Q: What does r2SCAN give for CsRbScInO4 in P2/m?
A: The hole mass (harmonic mean over directions) is 1.230 m_e.

Task: estimate the LDA result for triclinic Cs2ScInI4Br2 in No. 2 (remark: doubtful).
Answer: hole mass (harmonic mean over directions) 0.550 m_e

Q: What does TPSS give for trigonal ScGa5N6 in No. 156?
A: The hole mass (harmonic mean over directions) is 0.530 m_e.

Task: estimate the PBEsol result for cubic Mg3NBi in No. 221.
Answer: hole mass (harmonic mean over directions) 0.114 m_e, shear modulus (Hill average) 58.25 GPa, Young's modulus (Hill average) 140.0 GPa, elastic constant C11 139.0 GPa and elastic constant C12 48.00 GPa